Simulation summary

Ba2Nd2Cd2H in I-4, face: (0 0 1)
functional: r²SCAN+rVV10
remark: with most of the surface rearranged
⟨γ⟩_Wulff: 0.57 J m⁻²
Wulff area fraction of the main facet family: 42 %
flatness of the minimum-surface-energy crystal shape: 1.77
degree of elongation of the equilibrium particle shape: 1
Wulff crystal sphericity: 0.87
E_f of a 5 nm nanoparticle: -0.172 eV atom⁻¹

AgAu6Sc7O14 in P-1
functional: DFT (r2SCAN)
ρ_calc: 7.86 g cm⁻³
formation energy with respect to competing phases: 11 meV atom⁻¹
cohesive energy per atom: 5.69 eV atom⁻¹